Simulation summary

formula; symmetry; theory; remark; hole mass (harmonic mean over directions) [m_e]
rhombohedral La2GeBr2; R-3m; optB88-vdW; doubtful: the gap is so narrow that the bands may be inverted; 0.679